Computed values

With DD-PBE0 on HSE06 geometries, we obtain for the B–Ga complex (BGa–GaAs) in zinc-blende GaAs (charge -1, spin 1/2, about Cs symmetry, nucleus: As with 4 Ga at 2.45 to 2.46 Å, 4.1 Å from the atom with the most spin, mean of 2 alike) (remark: rough, as it's sensitive to the k-mesh) an arsenic-75 quadrupolar coupling constant C_Q of -14.9 MHz.
Calculations on the As–C complex (As_C–C_i) in cubic diamond (C) (charge +2, spin 1/2, about Cs symmetry, nucleus: As with 4 C at 1.78 to 1.82 Å, part of the defect, 2.35 Å from the atom with the most spin) with HSE06 yield an arsenic-75 quadrupolar coupling constant C_Q of 44.2 MHz, a η of 0.15, an integrated spin magnetization in the atom's Voronoi volume of 0.017 electrons, an integrated s spin density inside the atomic PAW sphere of -0.002 electrons, an atomic p spin population ρ_p (PAW sphere) of -0.015 electrons and a d-orbital spin population in the atom's PAW sphere of 0.028 electrons.
With DD-PBE0 on HSE06 geometries, we obtain for the As–Sc complex (AsSi–ScSi) in 4H-SiC (4H polytype, charge +1, spin 1/2, on the hexagonal site of Si and the quasi-cubic site of Si, about Cs symmetry, nucleus: As with 4 C at 1.88 to 1.94 Å, part of the defect, 5.11 Å from the atom with the most spin) an arsenic-75 quadrupolar coupling constant C_Q of -20.6 MHz and an integrated spin magnetization in the atom's Voronoi volume of 0.000 electrons.
Calculations on the As–Ga complex (AsSi–GaSi) in quartz (SiO2) [P3221] (charge +1, spin 1/2, about C1 symmetry, nucleus: As with 4 O at 1.65 to 1.68 Å, part of the defect, 4.39 Å from the atom with the most spin) with PBEsol on HSE06 geometries (remark: HSE06, which gave the structure, may spread the hole too far) yield an arsenic-75 quadrupolar coupling constant C_Q of -38.4 MHz and an integrated spin magnetization in the atom's Voronoi volume of 0.000 electrons.